- a-InGaZnO4 at a low density of 5.24 g/cm³, Zn atom (neighbours O at 1.88 and 2.19 Å; H at 1.68 Å; nearest metal Ga at 2.54 Å; 1.68 Å from the defect) at an O vacancy holding one H (charge 0; as H on metal; the missing O was bonded to 1 In and 2 Zn; nearest metals Zn at 1.9 Å, In at 2.4 Å, Zn at 2.9 Å, Ga at 3.1 Å and Ga at 3.4 Å): LAK on r2SCAN geometries (remark: not checked against measurements; a learned potential made the glass; the structure isn't a minimum in HSE06; the isotropic part lacks core polarization; this form is never the stable one in HSE06) a_iso(⁶⁷Zn) 333 MHz, smallest-magnitude principal value of the ⁶⁷Zn hyperfine tensor 317 MHz, intermediate-magnitude principal value of the ⁶⁷Zn hyperfine tensor 320 MHz, ⁶⁷Zn hyperfine principal value (largest in magnitude) 361 MHz